DFT results

[optPBE-vdW] BaNiGe (space group Cmce), (001) surface, 11.6 Å film: electron work function = 3.99 eV